We ran BLYP on monoclinic ordered K2Sn0.5Ge0.5SeTe in Pm (remark: doubtful: it includes the strain energy of another functional's geometry) and found that its excess enthalpy over a mechanical mixture of P21/m K2SnSeTe and P21/m K2GeSeTe is 0.723 meV atom⁻¹.
When cubic silicon tetrafluoride in I-43m (at 6 GPa) is calculated with DD-r2SCANH, the calculated energy band gap is 15.1 eV.
We ran r2SCAN meta-GGA on monoclinic ordered Sn2.5Ge1.5C in Cm and found that its density is 6.042 g/cm3, its average nearest-neighbor distance is 2.338 Å, its unit-cell edge length a is 13.43 Å, its lattice constant b is 3.999 Å, its unit-cell parameter c is 9.839 Å and its interaxial angle β in the conventional cell is 119.6 deg.
When triclinic Fr2AgAu5S4 in P-1 is calculated with DFT (PBEsol) (remark: doubtful: the cell and its end members may not have kept one structure), the excess enthalpy over a mechanical mixture of P-3m1 FrAg3S2 and P-3m1 FrAu3S2 is -4.857 meV atom⁻¹.
In the lab, unstrained NiPtF6 (LiSbF6 type, R-3) shows a saturation moment per atom of 0.136 μB (4.2 K, magnetization vs 1/H). We ran r2SCAN meta-GGA on NiPtF6 in R-3 (+1.5% biaxial strain in the (10-10) plane, other dimensions held) and found that its magnetic moment per atom is 0.2 μB/atom.
When monoclinic Ni5Ge in C2/m is calculated with HSE06 hybrid DFT, the magnetic moment per atom is 0.5 μB/atom.
When Li2LaAlO4 in I-42m (+2.4% biaxial strain in the (110) plane, other dimensions held) is calculated with DFT (PBEsol), the static dielectric constant is 17.
When orthorhombic GaAl2PAs2 in Imm2 is calculated with r2SCAN meta-GGA, the highest phonon frequency at q = 0 for the cell used in the calculation is 428.9 1/cm.
When tetragonal TaGe in I41/amd is calculated with r2SCAN meta-GGA, the ab-plane ρ × λ is 7.996 10⁻¹⁶ Ω m² and the ρλ product along [001] is 8.750 10⁻¹⁶ Ω m².
When tetragonal ordered Mg0.5Hg0.5PbP2 in I-4 is calculated with r2SCAN meta-GGA, the density is 5.924 g/cm3, the average nearest-neighbor distance is 2.568 Å, the unit-cell edge length a is 5.988 Å, the unit-cell parameter c is 11.93 Å and the mean bond length between the Pb site and its 4 nearest neighbours is 2.624 Å.
We ran r2SCAN meta-GGA on hexagonal YScCO in P63mc (remark: without LO-TO splitting) and found that its top zone-centre optical mode is 645 1/cm.
When cubic MgHfPd2 in Fm-3m (under biaxial strain of +1% in the (111) plane) is calculated with HSE06 hybrid DFT, the density of states N(E) averaged over approximately EF ± 0.2 eV is 0.453 states/eV per atom, the Fermi velocity averaged over the Fermi surface is 7.651 10⁵ m/s, the E_strained − E_unstrained is 2.045 meV atom⁻¹ and the avg. in-plane stress (+ = tension) is 1.883 GPa.
We ran r2SCAN meta-GGA on NiCN2 in R-3m and found that its hole effective mass (harmonic mean over directions) is 0.577 m0, its highest phonon frequency at q = 0 for the cell used in the calculation is 2154 1/cm and its highest spin moment of any atom is 1.519 Bohr magnetons.
We ran r2SCAN0+SOC on rhombohedral ordered CdS0.5Se0.25Te0.25 in R3m and found that its calculated energy band gap is 1.3 eV.
We ran HSE06+D3(BJ) on trigonal InGeS3 in P-31m (remark: without LO-TO splitting) and found that its top zone-centre optical mode is 408 1/cm.
We ran r2SCAN meta-GGA on monoclinic CaAuO2 in C2/m and found that its calculated energy band gap is 1.6 eV.
We ran DFT (PBEsol) on monoclinic Rb2HfBr4I2 in C2/m and found that its isotropic shear modulus μ (Hill approximation) is 3.07 GPa, its Young's modulus (Voigt–Reuss–Hill average) is 8.36 GPa, its ν_VRH is 0.361, its longitudinal wave velocity of the polycrystalline aggregate is 1.739 km/s and its isotropic aggregate VS is 0.810 km/s.
We ran PET-OMat-S (machine-learned potential) on tetragonal InSc2N3 in I-4m2 and found that its volume per atom is 15 Å³/atom.
We ran DFT (PBEsol) on Ca2VAsO7 in Cm (+0.5% uniaxial strain along [100]) and found that its wavenumber of the lowest-lying optical phonon at the Brillouin zone centre (negative if imaginary) is 107.0 1/cm, its direction-averaged optical dielectric constant is 3.402 and its long-wavelength refractive index n∞ averaged over polarisation directions is 1.845.
We ran DFT (PBEsol) on cubic SnNiSb in F-43m and found that its orientation-averaged ρλ product is 9.209 10⁻¹⁶ Ω m².
When rhombohedral ordered Si2.5Ge0.5P4 in R-3m is calculated with WC, the volume per atom is 18 Å³/atom.
We ran DFT (PBEsol) on orthorhombic Ir2AuZn4 in Cmmm and found that its bulk elastic modulus is 171 GPa.
When cubic LiRbTe in F-43m is calculated with DFT (PBEsol) (remark: without LO-TO splitting), the top zone-centre optical mode is 131 1/cm.
We ran SevenNet-0 (machine-learned potential) on tetragonal ScTi2PdN in I4/mcm (remark: without LO-TO splitting) and found that its top zone-centre optical mode is 393 1/cm.
When orthorhombic TaTi2W2Mo in Amm2 is calculated with DFT (PBEsol), the resistivity ρ at 300 K is 21 μΩ-cm.
We ran SevenNet-l3i5 (machine-learned potential) on rhombohedral KB2TaO6 in R-3 (remark: without LO-TO splitting) and found that its top zone-centre optical mode is 1195 1/cm.
We ran PET-OMat-S (machine-learned potential) on monoclinic LuAgSe2 in P2/m and found that its ΔHf is -1.2 eV per atom.
We ran r2SCAN meta-GGA on WNbMoAl in P4mm (on the lattice of TiNbMoAl) (remark: doubtful) and found that its 300 K lattice-scattering resistivity in the basal plane is 88.67 μΩ-cm, its c-axis ρe-ph at 300 K is 108.7 μΩ-cm, its electron-phonon coupling constant λ is 1.240 and its 300 K electron mean free path is 1.408 nm.
We ran HSE06 hybrid DFT on tetragonal NaBa4AgC2O10 in I-42m (at 12 GPa) and found that its calculated energy band gap is 3.9 eV.
We ran DFT (PBEsol) on AuPt3 in I4/mmm and found that its volume per atom is 15 Å³/atom.
When ZrRuAuZn in I-4m2 is calculated with TM (remark: doubtful: it includes the strain energy of another functional's geometry), the ΔHf is -0.4 eV per atom.
When InAlPSb in P2221 is calculated with MACE-MPA-0 (machine-learned potential), the wavenumber of the lowest-lying optical phonon at the Brillouin zone centre (negative if imaginary) is 49.74 1/cm.